Calculated properties

Task: estimate the hybrid DFT (HSE06) result for V4W5 (I4/mmm, tetragonal).
Answer: density of states within about 0.2 eV of the Fermi level 0.641 states/eV per atom